Simulation summary

Formula; Case; Method; Remark; Result
GaSb (space group F-43m) doped with 2.7×10²⁰ cm⁻³ Si occupying 1.56% of the Ga sublattice; regular array of uncharged dopant atoms, r2SCAN+rVV10-optimized cell of the undoped host, spin-orbit effects omitted; LAK on r2SCAN geometries; not checked against measurements; "energy shift on doping of the lowest component of the split conduction band minimum -0.116 eV; spectral weight carried by the lowest level arising from the conduction-band-edge splitting 61 %; energy of the second-lowest split conduction-band-edge level in the doped crystal relative to the undoped edge 0.050 eV; spectral weight carried by the second-lowest level arising from the conduction-band-edge splitting 35 %"
titanium-doped 4H-SiC (P6_3mc) containing 3.0×10²¹ cm⁻³ of substitutional Ti_C (6.25% of that sublattice); ordered neutral k-site dopants, 4 Si neighbors, undoped-host lattice (r2SCAN), site sym. m, w/o SOC; LAK on r2SCAN geometries; "not checked against measurements; the structure may be peculiar to so small a cell; the conduction band edge is ill-defined"; "energy shift on doping of the lowest component of the split conduction band minimum -1.376 eV; spectral weight carried by the lowest level arising from the conduction-band-edge splitting 10 %; energy of the second-lowest split conduction-band-edge level in the doped crystal relative to the undoped edge -0.245 eV; spectral weight carried by the second-lowest level arising from the conduction-band-edge splitting 20 %; doping-induced shift of the third-lowest CBM sublevel -0.100 eV; spectral weight of the third-lowest split conduction-band-edge level 17 %"
c-Si (Fd-3m) containing 1.5×10²¹ Ti atoms per cm³ on lattice sites (3.12 at.%); periodic neutral impurities, r2SCAN lattice of the undoped host, spin-orbit coupling neglected; HSE06 on r2SCAN geometries; not checked against measurements; "energy shift on doping of the lowest component of the split conduction band minimum -0.120 eV; spectral weight carried by the lowest level arising from the conduction-band-edge splitting 66 %; energy of the second-lowest split conduction-band-edge level in the doped crystal relative to the undoped edge 0.414 eV; spectral weight carried by the second-lowest level arising from the conduction-band-edge splitting 7 %; doping-induced shift of the third-lowest CBM sublevel 0.754 eV; spectral weight of the third-lowest split conduction-band-edge level 15 %"
crystalline silicon (Fd-3m) with 7.7×10²⁰ cm⁻³ of titanium impurities occupying 1.56% of the lattice sites; periodic neutral impurities, r2SCAN lattice of the undoped host, spin-orbit coupling neglected; LAK on r2SCAN geometries; not checked against measurements; "energy shift on doping of the lowest component of the split conduction band minimum -0.157 eV; spectral weight carried by the lowest level arising from the conduction-band-edge splitting 53 %; energy of the second-lowest split conduction-band-edge level in the doped crystal relative to the undoped edge 0.139 eV; spectral weight carried by the second-lowest level arising from the conduction-band-edge splitting 20 %; doping-induced shift of the third-lowest CBM sublevel 0.312 eV; spectral weight of the third-lowest split conduction-band-edge level 13 %"
3C-SiC:Mn (F-43m, [Mn] = 1.5×10²¹ cm⁻³, 3.12% of Si sites); periodic neutral impurities, r2SCAN lattice of the undoped host, spin-orbit coupling neglected; TASK on r2SCAN geometries; "not checked against measurements; the conduction band edge is ill-defined"; "dopant-induced energy shift of the lowest level arising from conduction-band-edge splitting in the majority-spin channel -0.612 eV; spectral weight of the lowest sublevel of the split conduction band edge (majority spin) 21 %; doping-induced shift of the second-lowest majority-spin CBM sublevel 0.331 eV; spectral weight of the second-lowest level into which the conduction band edge splits, majority spin 75 %"
MgZnO2 (Pmc21) with W on 6.25% of the Zn sites (1.3×10²¹ cm⁻³); ordered alloy, periodic array of neutral dopants, at the undoped r2SCAN lattice, site symmetry 1, no spin-orbit coupling; LAK on r2SCAN geometries; "not checked against measurements; another form is close in energy, and other methods may prefer it; the conduction band edge is ill-defined"; "ΔE on doping of the lowest split CBM level (minority spin) -0.902 eV; minority-spin CB edge spectral weight in the lowest split component 40 %; shift of the second-lowest minority-spin CBM-derived level upon doping 0.508 eV; CBM spectral weight in the second lowest of its split levels (minority spin) 54 %"
substitutionally doped 2H-MoS2 (P63/mmc, I on S, site fraction 6.25%, N_I = 2.3×10²¹ cm⁻³); layered bulk crystal, periodic neutral dopants, pristine r2SCAN+rVV10 cell, no SOC; r2SCAN on r2SCAN+rVV10 geometries; "not checked against measurements; its carriers are neither clearly free nor bound"; "energy shift on doping of the lowest component of the split conduction band minimum -0.483 eV; spectral weight carried by the lowest level arising from the conduction-band-edge splitting 26 %; energy of the second-lowest split conduction-band-edge level in the doped crystal relative to the undoped edge -0.123 eV; spectral weight carried by the second-lowest level arising from the conduction-band-edge splitting 53 %"
Mo-doped MgZnO2 (Pmc2₁), 12.5% Mo_Zn, 2.6×10²¹ cm⁻³; ordered alloy, neutral dopant supercell, cell not relaxed after doping (undoped r2SCAN lattice), m site, no spin-orbit; TASK on r2SCAN geometries; "not checked against measurements; the host is distorted throughout the cell; another form is close in energy, and other methods may prefer it; the conduction band edge is ill-defined"; "ΔE on doping of the lowest split CBM level (minority spin) -2.319 eV; minority-spin CB edge spectral weight in the lowest split component 24 %; shift of the second-lowest minority-spin CBM-derived level upon doping 0.933 eV; CBM spectral weight in the second lowest of its split levels (minority spin) 25 %; third-lowest conduction band edge sublevel shift on doping (minority spin) 1.553 eV; third-lowest split CB-edge level spectral weight, minority spin 32 %"
Tl-substituted 4H-SiC (P63mc, dopant concentration 7.6×10²⁰ cm⁻³, 1.56% of Si positions); periodically repeated neutral dopants, h site coordinated by 4 C, r2SCAN lattice constants of the pristine host, site symmetry 3m, no SOC; LAK on r2SCAN geometries; "not checked against measurements; another form is close in energy, and other methods may prefer it"; "ΔE on doping of the lowest split CBM level (minority spin) 0.008 eV; minority-spin CB edge spectral weight in the lowest split component 29 %; shift of the second-lowest minority-spin CBM-derived level upon doping 0.060 eV; CBM spectral weight in the second lowest of its split levels (minority spin) 59 %"
Se-doped SiGe (F-43m, 6.25% of Si sites substituted, 1.5×10²¹ cm⁻³); ordered alloy, neutral dopants in a periodic supercell, undoped r2SCAN lattice parameters, -43m site symmetry, without SOC; TASK on r2SCAN geometries; "not checked against measurements; its carriers are neither clearly free nor bound; the conduction band edge is ill-defined"; "energy shift on doping of the lowest component of the split conduction band minimum -0.439 eV; spectral weight carried by the lowest level arising from the conduction-band-edge splitting 49 %; energy of the second-lowest split conduction-band-edge level in the doped crystal relative to the undoped edge 0.139 eV; spectral weight carried by the second-lowest level arising from the conduction-band-edge splitting 44 %"
InP (F-43m) with F on 3.12% of the P sites (6.1×10²⁰ cm⁻³); periodic array of neutral dopants, at the undoped r2SCAN+rVV10 lattice, site symmetry mm2, no spin-orbit coupling; HSE06 on r2SCAN geometries; "not checked against measurements; another form is close in energy, and other methods may prefer it"; "energy shift on doping of the lowest component of the split conduction band minimum -1.989 eV; spectral weight carried by the lowest level arising from the conduction-band-edge splitting 9 %; energy of the second-lowest split conduction-band-edge level in the doped crystal relative to the undoped edge 0.168 eV; spectral weight carried by the second-lowest level arising from the conduction-band-edge splitting 82 %"
InAlP2 (P-4m2) with Te on 1.56% of the P sites (3.4×10²⁰ cm⁻³); ordered alloy, periodic array of neutral dopants, at the undoped r2SCAN lattice, no spin-orbit coupling; r2SCAN meta-GGA; not checked against measurements; "energy shift on doping of the lowest component of the split conduction band minimum -0.091 eV; spectral weight carried by the lowest level arising from the conduction-band-edge splitting 47 %; energy of the second-lowest split conduction-band-edge level in the doped crystal relative to the undoped edge 0.008 eV; spectral weight carried by the second-lowest level arising from the conduction-band-edge splitting 50 %"
P63mc phase of ZnO incorporating 1.2×10²¹ As atoms per cm³ in place of 2.78% of its Zn atoms; dopants neutral and periodically arranged, cell fixed at undoped r2SCAN, Wyckoff site symmetry m, no SOC; r2SCAN meta-GGA; "not checked against measurements; another form is close in energy, and other methods may prefer it"; "energy shift on doping of the lowest component of the split conduction band minimum -1.123 eV; spectral weight carried by the lowest level arising from the conduction-band-edge splitting 17 %; energy of the second-lowest split conduction-band-edge level in the doped crystal relative to the undoped edge 0.273 eV; spectral weight carried by the second-lowest level arising from the conduction-band-edge splitting 76 %"
4H-SiC (P63mc) with Al on 0.781% of the C sites (3.8×10²⁰ cm⁻³); periodic array of neutral dopants, site beside 4 Si (quasi-cubic), at the undoped r2SCAN lattice, site symmetry 3m, no spin-orbit coupling; LAK on r2SCAN geometries; "not checked against measurements; another form is close in energy, and other methods may prefer it"; "ΔE on doping of the lowest split CBM level (minority spin) 0.004 eV; minority-spin CB edge spectral weight in the lowest split component 88 %; shift of the second-lowest minority-spin CBM-derived level upon doping 0.096 eV; CBM spectral weight in the second lowest of its split levels (minority spin) 7 %"
Bi-substituted 4H-SiC (P63mc, dopant concentration 3.8×10²⁰ cm⁻³, 0.781% of C positions); periodically repeated neutral dopants, h site coordinated by 4 Si, r2SCAN lattice constants of the pristine host, site symmetry 3m, no SOC; TASK on r2SCAN geometries; "not checked against measurements; another form is close in energy, and other methods may prefer it; its carriers are neither clearly free nor bound; the conduction band edge is ill-defined"; "dopant-induced energy shift of the lowest level arising from conduction-band-edge splitting in the majority-spin channel -0.477 eV; spectral weight of the lowest sublevel of the split conduction band edge (majority spin) 16 %; doping-induced shift of the second-lowest majority-spin CBM sublevel -0.032 eV; spectral weight of the second-lowest level into which the conduction band edge splits, majority spin 12 %; doping-induced shift of the third-lowest level into which the conduction band edge splits, majority spin 0.009 eV; spectral weight of level 3 (third-lowest in energy) of the split conduction band edge, majority spin 65 %"
Sn_In-substituted γ-InSe (R3m) at an Sn fraction of 3.12% on the In site, 5.3×10²⁰ cm⁻³; bulk layered crystal, periodic array of neutral dopants, site beside 3 Se and 1 In (in its layer's upper half, along z), at the undoped r2SCAN+rVV10 lattice, site symmetry m, no spin-orbit coupling; r2SCAN on r2SCAN+rVV10 geometries; "not checked against measurements; another form is close in energy, and other methods may prefer it; its carriers are neither clearly free nor bound; the conduction band edge is ill-defined"; "dopant-induced energy shift of the lowest level arising from conduction-band-edge splitting in the majority-spin channel -0.303 eV; spectral weight of the lowest sublevel of the split conduction band edge (majority spin) 54 %; doping-induced shift of the second-lowest majority-spin CBM sublevel 0.207 eV; spectral weight of the second-lowest level into which the conduction band edge splits, majority spin 43 %"